Calculated properties

[strained cells' stresses (r2SCAN+rVV10)] Zn3TeSe2 (Cc): longitudinal elastic stiffness given to AMSET = 99 GPa